Computed values

1. Ru5 Y1 Zr4 (P4/mmm): r2SCAN states at the Fermi level 0.26 per eV per atom
2. La2InBi5 (Cmmm): r²SCAN+rVV10 states at the Fermi level 0.53 per eV per atom
3. Mn1 Ru4 Ta3 (Pmmm): r2SCAN states at the Fermi level 0.40 per eV per atom
4. Li1 Mg2 Rh1 (Fm-3m): r2SCAN states at the Fermi level 0.33 per eV per atom
5. sillenite-type Bi12GaO20: r2SCAN states at the Fermi level 0.38 per eV per atom
6. Al1 B2 Fe5 Ta2 (P4/mbm): r2SCAN states at the Fermi level 0.34 per eV per atom
7. Sn4 Sr3 Zn4 (Immm): r2SCAN states at the Fermi level 0.31 per eV per atom
8. B1 Bi1 Zr2 (P6_3/mmc): r2SCAN states at the Fermi level 0.51 per eV per atom
9. Au3 Ga1 Sn1 (C2/m): r2SCAN states at the Fermi level 0.32 per eV per atom
10. Hf4 Ti1 Zn3 (P4/mmm): r2SCAN states at the Fermi level 0.66 per eV per atom
11. Ag2 Si4 Y3 (C2/m): r2SCAN states at the Fermi level 0.34 per eV per atom
12. LaPdGeP (P4/nmm): r2SCAN states at the Fermi level 0.43 per eV per atom
13. Pt2AlO6 (Pnnm): r2SCAN states at the Fermi level 0.41 per eV per atom
14. Y2InAl2 (Cmmm): r2SCAN states at the Fermi level 0.52 per eV per atom
15. Ag1 La2 Ni3 Sb4 (P-4m2): r2SCAN states at the Fermi level 0.35 per eV per atom
16. Hf1 Ru1 Sc1 (Amm2): r2SCAN states at the Fermi level 0.61 per eV per atom